First-principles data

| crystal | system | theory | remark | trap energy ET − EV for the +1/0 transition, with respect to the a-Si3N4 valence band [eV] | trap energy ET − EV for the 0/-1 transition, with respect to the a-Si3N4 valence band [eV] |
|---|---|---|---|---|---|
| N vacancy near the interface of a SiO2 layer on top of Si3N4 | 1.1 Å from interface 1 in a-SiO2, coordinated by 3 Si | TASK | one site in one model; the defect moves or rebonds away from this site; its rebonding leaves an atom further out short of a bond; not converged with the cell's size; the same calculation in HSE06 missed its lab check | 1.49 | 2.76 |